DFT results

Calculations on an O atom (bonded to 1 In, 1 Ga and 1 Zn; 2.68 Å from the defect) at an O vacancy (charge +2; the missing O was bonded to 1 In and 2 Ga; nearest metals Ga at 1.9 Å, Ga at 2.2 Å, In at 2.7 Å, Ga at 3.2 Å and Zn at 3.5 Å) in reduced-density amorphous InGaZnO4 (ρ = 5.24 g cm⁻³) with HSE06 on r2SCAN geometries (remark: such values missed their lab check; a learned potential made the glass) yield a quadrupole coupling C_Q of ¹⁷O of 5.58 MHz.